With HSE06 on r2SCAN geometries, we obtain for an O atom (bonded to 2 In and 1 Zn; 3.16 Å from the defect) at interstitial H (charge +1; as a hydroxyl; nearest metals Ga at 2.5 Å, Ga at 2.6 Å, In at 2.6 Å, In at 2.7 Å and In at 2.7 Å) in a-InGaZnO4 (cooling rate 3 K/ps) (remark: such values missed their lab check; a learned potential made the glass) a C_Q(¹⁷O) of 4.61 MHz.